Computed values

Crystal  Symmetry  Theory  Remark  Energy of mixing from Cd4S2SeTe and Hg4S2SeTe in the Amm2 structure [meV/atom]
Cd3HgS2SeTe  Amm2, #38  r2SCAN+D3(BJ)  doubtful: it includes the strain energy of another functional's geometry  10.85